DFT results

SrZnSbF (space group P4/nmm) by DFT-r2SCAN -> density 5.58 g/cm³, cohesive energy 3.64 eV/atom
rhombohedral Be4TeSe3 (space group R3m) by r²SCAN+rVV10 -> density 4.53 g/cm³, energy above competing phases 36 meV/atom, cohesive energy 4.06 eV/atom
rhombohedral Pt4Cu3 (space group R-3m) by DFT-r2SCAN -> density 16.61 g/cm³, energy above competing phases 14 meV/atom, cohesive energy 5.07 eV/atom, states at Fermi level 0.66 per eV per atom
Ba3TiSnS7 (space group P63) by r²SCAN+rVV10 -> density 3.93 g/cm³, energy above competing phases 22 meV/atom, cohesive energy 4.85 eV/atom
Re4OsC2 (space group P63/mmc) by DFT-r2SCAN -> density 19.13 g/cm³, energy above competing phases 18 meV/atom, cohesive energy 7.71 eV/atom, states at Fermi level 0.28 per eV per atom
monoclinic FeSe2 (space group P21/c) by r²SCAN+rVV10 -> density 7.40 g/cm³, energy above competing phases 26 meV/atom, cohesive energy 3.76 eV/atom [observed: FeSe2 (ferroselite, Pnnm): density 7.21 g/cm³]
monoclinic La2LuZr4S10 (space group Cm) by DFT-r2SCAN -> density 5.18 g/cm³, energy above competing phases 30 meV/atom, cohesive energy 5.90 eV/atom, states at Fermi level 0.31 per eV per atom
tetragonal NiPt2Ag2 (space group I4/mmm) by DFT-r2SCAN -> density 14.61 g/cm³, energy above competing phases 13 meV/atom, cohesive energy 4.42 eV/atom, states at Fermi level 0.47 per eV per atom